Calculated properties

tetragonal Al4 Cu3 Fe1 in P4/mmm / r²SCAN / resistivity–mean free path product along the worst axis 51.1 ×10⁻¹⁶ Ω m²